Simulation summary

* Pd2PtBi4 (C2/m): r²SCAN+rVV10 field gradient Vzz (Pt) -6.87 ×10²¹ V/m², field gradient's asymmetry (Pt) 0.56
* Mg11Pd4Pt9 (Cmmm): r2SCAN field gradient Vzz (Pd) 4.23 ×10²¹ V/m²
* dolomite-type BaTi(BO3)2, Ti self-interstitial: r²SCAN with HSE06 band edges (remark: further charges may be stable; The perfect crystal gains by a distortion that a defect or a carrier set off in another calculation, so it is probably unstable at 0 K, and these numbers are for the undistorted form) transition level below conduction band (+3/+2) 0.94 eV
* interface between amorphous Ti0.7Nd0.3O1.85 and GaN: r2SCAN (remark: a learned potential made the glass) insulator density 4.556 g/cm³, insulator's optical permittivity 4.416
* Sm3BiO3 (C2/m): r2SCAN formation energy -2.98 eV/atom
* K3Os2P3 (P21/m), 189Os Mössbauer parameters: r2SCAN isomer shift against a source of ¹⁸⁹Ir (Os) 0.13 mm/s, quadrupole coupling (Os) -15.76 mm/s, field gradient Vzz (Os) -22.1 ×10²¹ V/m², field gradient's asymmetry (Os) 0.45
* Y2IrAl8 (P4/mmm): r2SCAN field gradient Vzz (Ir) 3.54 ×10²¹ V/m², field gradient's asymmetry (Ir) 0.00, quadrupole coupling size (Ir) 69.9 MHz, highest NQR line (Ir) 35.0 MHz
* Cs2IrBr2F4 (I4/mmm): r²SCAN+rVV10 field gradient Vzz (Ir) -42.6 ×10²¹ V/m², field gradient's asymmetry (Ir) 0.00